{"compound": "aqueous etching of the Hf-O bond in a Hf(OH)3-OAl(OH)2(H2O) cluster modelling doped or mixed HfO2 by HF assisted by H3O⁺", "system": "pathway with the new ligand coordinating to the metal first, 3 additional explicit waters, preformed etchant complex at 1 mol/L", "method": "r2SCAN-D4/SMD//B3LYP-D4", "remark": "this method missed its lab check; the metal has fewer neighbors than in many solids, so may react far more easily than its film; the metal may hold too few waters; ωB97M-V's barriers on metals are below measured ones; forms with a further bridge, which can be much lower, were left out", "Gibbs energy barrier at 25 °C (largest rise from the reactants or any minimum reached first) [kJ/mol]": 46.9, "log10 of the Eyring rate per bond in s⁻¹ (25 °C, 1 mol/L of preassociated etchant)": 4.6}
{"compound": "HF attack on a Sn(OH)F2-OSn(OH)3 cluster representing SnO2 with Sn–O bond rupture in aqueous medium", "system": "3 additional explicit water molecules, 1 M etchant, alternative to the lowest pathway found, incoming group binds to the metal first", "method": "PBE0-D3(BJ)/SMD//B3LYP-D4", "remark": "this method missed its lab check; the metal has fewer neighbors than in many solids, so may react far more easily than its film; the metal may hold too few waters; ωB97M-V's barriers on metals are below measured ones; forms with a further bridge, which can be much lower, were left out", "Gibbs energy barrier at 25 °C (largest rise from the reactants or any minimum reached first) [kJ/mol]": 59.5}
{"compound": "the aqueous cleavage of the Hf-O bond of Hf(OH)3-OAl(OH)2(H2O) (a cluster model of doped or mixed HfO2) by OH⁻", "system": "3 further explicit waters, etchant at 1 mol/L, hydrolysis", "method": "ωB97M-V/C-PCM//B3LYP-D4", "remark": "this method missed its lab check; the metal has fewer neighbors than in many solids, so may react far more easily than its film; the metal may hold too few waters; ωB97M-V's barriers on metals are below measured ones; forms with a further bridge, which can be much lower, were left out", "Gibbs energy barrier at 25 °C (largest rise from the reactants or any minimum reached first) [kJ/mol]": 39.1, "log10 of the Eyring rate per bond in s⁻¹ (25 °C, 1 mol/L of etchant)": 5.9}
{"compound": "Si(OSiH3)F2–OSiH3 + H2O (aqueous Si–O cleavage, SiO2 cluster model)", "system": "in pure water, 4 extra waters treated explicitly, associative pathway other than the most favorable one found", "method": "r2SCAN-D4/SMD//B3LYP-D4", "remark": "this method missed its lab check", "Gibbs energy barrier at 25 °C (largest rise from the reactants or any minimum reached first) [kJ/mol]": 43.0}
{"compound": "the aqueous cleavage of the Si-O bond of SiF3-OSi(OH)3 (a cluster model of SiO2) by acid hydrolysis with H3O⁺", "system": "4 further explicit waters, etchant at 1 mol/L, associative path", "method": "ωB97M-V/SMD//B3LYP-D4", "remark": "this method missed its lab check; probably too high, as the hydronium must stay beside the bond", "Gibbs energy barrier at 25 °C (largest rise from the reactants or any minimum reached first) [kJ/mol]": 50.9, "log10 of the Eyring rate per bond in s⁻¹ (25 °C, 1 mol/L of etchant)": 3.9, "log10 of the second-order Eyring rate constant per bond in L mol⁻¹ s⁻¹ (25 °C, dilute limit)": 3.9}
{"compound": "HCl attack on a HfF3-OHf(OH)3 cluster representing HfO2 with Hf–O bond rupture in aqueous medium", "system": "pathway with the new ligand coordinating to the metal first, 3 additional explicit waters, preformed etchant complex at 1 mol/L", "method": "PBE0-D3(BJ)/SMD//B3LYP-D4", "remark": "this method missed its lab check; the metal has fewer neighbors than in many solids, so may react far more easily than its film; the metal may hold too few waters; ωB97M-V's barriers on metals are below measured ones; forms with a further bridge, which can be much lower, were left out", "Gibbs energy barrier at 25 °C (largest rise from the reactants or any minimum reached first) [kJ/mol]": 58.4, "log10 of the Eyring rate per bond in s⁻¹ (25 °C, 1 mol/L of preassociated etchant)": 2.6}
{"compound": "aqueous cleavage of the Hf-O bond of Hf(OH)3-OY(OH)2(H2O) (a cluster model of doped or mixed HfO2) by acid hydrolysis with H3O⁺", "system": "with 3 extra water molecules treated explicitly, 1 mol L⁻¹ etchant, via hydrolysis", "method": "LC-ωPBE-D3(BJ)/SMD//B3LYP-D4", "remark": "this method missed its lab check; the metal has fewer neighbors than in many solids, so may react far more easily than its film; the metal may hold too few waters; ωB97M-V's barriers on metals are below measured ones; forms with a further bridge, which can be much lower, were left out", "Gibbs energy barrier at 25 °C (largest rise from the reactants or any minimum reached first) [kJ/mol]": 48.5, "log10 of the Eyring rate per bond in s⁻¹ (25 °C, 1 mol/L of etchant)": 4.3}
{"compound": "Si–Si scission by NH2O⁻(aq) at SiHF-Si in a Si(100) cluster model (edge site, H-terminated Si10 cage)", "system": "3 additional explicit water molecules, 1 M etchant, associative pathway, not the lowest path found", "method": "ωB97M-V/SMD//B3LYP-D4", "remark": "this method missed its lab check; rough, as a constrained structure stands in for a saddle", "Gibbs energy barrier at 25 °C (largest rise from the reactants or any minimum reached first) [kJ/mol]": 69.4}
{"compound": "the aqueous cleavage of the Si-N bond of Si(NHSiH3)3-NH2 (a cluster model of silicon nitride) by H2SO4", "system": "3 further explicit waters, etchant at 1 mol/L, its parts already together, an alternative to the lowest path found, associative path", "method": "PBE0-D3(BJ)/SMD//B3LYP-D4", "remark": "this method missed its lab check; rough, as a constrained structure stands in for a saddle; ωB97M-V's Si-N barriers are far below those from measured etch rates", "Gibbs energy barrier at 25 °C (largest rise from the reactants or any minimum reached first) [kJ/mol]": 62.7}
{"compound": "aqueous cleavage of the Zn-O bond of Zn(OH)(H2O)2-OIn(OH)2(H2O) (a cluster model of an oxide of In, Ga, Zn or Sn, such as IGZO or ITO) by oxalic acid", "system": "pathway with the entering group first bound to the metal, at 1 M etchant with 3 more explicit waters", "method": "ωB97M-V/C-PCM//B3LYP-D4", "remark": "this method missed its lab check; the metal has fewer neighbors than in many solids, so may react far more easily than its film; the metal may hold too few waters; ωB97M-V's barriers on metals are below measured ones; forms with a further bridge, which can be much lower, were left out", "Gibbs energy barrier at 25 °C (largest rise from the reactants or any minimum reached first) [kJ/mol]": 24.3, "log10 of the Eyring rate per bond in s⁻¹ (25 °C, 1 mol/L of etchant)": 8.5}
{"compound": "Cd-Se bond oxidation in an aqueous medium with H2O2 as the oxidizing agent (CdSe represented by a Cd(OH)(H2O)2-SeH cluster)", "system": "microsolvated by 3 additional H2O, etchant at 1 M, multistep oxidative route, not the lowest identified", "method": "ωB97M-V/SMD//B3LYP-D4", "remark": "this method missed its lab check; the vibrations don't confirm a saddle; probably too high, as this functional overestimates saddles with a long O-O bond; the metal has fewer neighbors than in many solids, so may react far more easily than its film; the metal may hold too few waters; ωB97M-V's barriers on metals are below measured ones", "Gibbs energy barrier at 25 °C (largest rise from the reactants or any minimum reached first) [kJ/mol]": 125.0}
{"compound": "reaction in which HO2⁻ in water oxidizes the silicon–silicon bond of the Si model cluster SiH(SiH3)2-SiH3", "system": "explicit solvation by 2 extra waters, 1 molar etchant, oxidation in more than one elementary step", "method": "ωB97M-V/C-PCM//B3LYP-D4", "remark": "this method missed its lab check", "Gibbs energy barrier at 25 °C (largest rise from the reactants or any minimum reached first) [kJ/mol]": 44.1, "log10 of the Eyring rate per bond in s⁻¹ (25 °C, 1 mol/L of etchant)": 5.1}